{"formula": "Mo", "sg": "Im-3m", "case": "freestanding 1.1-nm-thick (100)-oriented thin film, thickness: 7 atomic layers, top-side adsorbate: ordered H at 10.1 atoms/nm², temperature: 300 K, transport direction: [011]", "xc": "DFT-r2SCAN", "remark": "not checked against measurements", "G_ball/W (ΔEF = -0.2 eV) [G₀/nm]": 11.8, "G_ball/W (ΔEF = -0.1 eV) [G₀/nm]": 11.9, "G_ball/W (ΔEF = +0.1 eV) [G₀/nm]": 11.8, "G_ball/W (ΔEF = +0.2 eV) [G₀/nm]": 11.8}
{"formula": "transition state of the gas-phase silylation Pt(CH3)2(cod) + Si2H6 → Pt(SiH3)(CH3)(cod) + SiH3CH3", "case": "singlet path, step 2 of 2; cod: 1,5-cyclooctadiene", "xc": "ωB97X-D3(BJ)", "silicon–carbon distance for the bond that the reaction forms [Å]": 2.10, "Si-C Mayer bond order (bond formed by the reaction)": 0.75}
{"formula": "hydroxylated monoclinic ZrO2(-111), with 4.5 bridging OH per nm²", "case": "reaction [C5H13O2Si]* + HfCl4 → Cl* + [C5H13O2Si]HfCl3* at a full inhibitor layer of trimethoxy(propyl)silane (bound by Si(nPr)(OMe)3 + H* → SiC5H13O2* + CH4O; 2.3 per nm²), 1.33 nm² cell", "xc": "rev-vdW-DF2//r²SCAN+rVV10", "remark": "not checked against measurements; in the adsorbed product the ligand only bridges to the surface; other bonds change too", "reaction energy to the adsorbed products, relative to the separated reactants [eV]": -0.06}
{"formula": "GaInO4Zn", "sg": "P2/m", "case": "In monovacancy, Ga and Zn ordered in rows, charge -2, spin 1/2, on the In site with 6 O at a mean 2.19 Å, about Cs symmetry, nucleus: In with 6 O at 2.11 to 2.29 Å, 3.97 Å from the atom with the most spin, mean of 2 alike", "xc": "DD-PBE0 on HSE06 geometries", "e²Qq/h of ¹¹⁵In [MHz]": -139, "spin-up minus spin-down electron count in the atom's Voronoi cell [electrons]": 0.000}
{"formula": "MgO in the rock-salt structure with Be occupying 2 of the 16 Mg sites in the cell", "case": "one quasi-random cell, (001) film at 0% biaxial strain, space group Cm, pseudocubic axes a ≤ b", "xc": "DFT (LDA)", "remark": "the same calculation in r2SCAN+rVV10 missed its lab check; r2SCAN+rVV10 missed a lab check of how strain shifts anatase's soft mode", "frequency of the soft mode polarized along a [1/cm]": 461, "soft-mode wavenumber along b [1/cm]": 403, "soft-mode frequency ωs in the c direction [1/cm]": 449, "fraction of the a-axis ionic permittivity due to the soft mode": 0.13, "soft-mode fraction of the ionic dielectric constant along b": 0.19, "soft-mode fraction of the ionic dielectric constant along c": 0.10}
{"formula": "AlNi", "sg": "Pm-3m", "case": "(6 -1 1) face, unreconstructed, vicinal to Al-ended (100), lowest-energy edge termination in PBEsol at midway chemical potentials, whose least coordinated atom is Al with 7 neighbours, with 1 fewer Al atom per period than the crystal and its terraces would have", "xc": "DFT-PBEsol", "remark": "not checked against measurements", "surface energy γ (chemical potentials midway between the pure elements' limits) [J/m^2]": 2.23}
{"formula": "Ge", "sg": "Fd-3m", "case": "ordered alloy with Si on 1 of 8 Ge sites, neutral Ge7Si cell of symmetry P-43m, in shear on (111) along [11-2], other stresses relaxed", "xc": "RPBE", "τ_true at shear strain γ = 1.4% [GPa]": 0.55, "τ_true at shear strain γ = 3.5% [GPa]": 1.33, "τ_true at shear strain γ = 7% [GPa]": 2.49, "τ_true at shear strain γ = 10.5% [GPa]": 3.48, "τ_true at shear strain γ = 14% [GPa]": 4.25, "τ_true at shear strain γ = 17.5% [GPa]": 4.82}
{"formula": "single gallium atom substituted into the ruthenium lattice 4.6 Å beneath the (10-10) face", "xc": "rev-vdW-DF2", "remark": "this method missed its lab check on pure metals", "substitution energy E_sub with GaH3 gas minus 3/2 H2 as the Ga reservoir and solid Ru as the Ru reservoir [eV]": -1.47}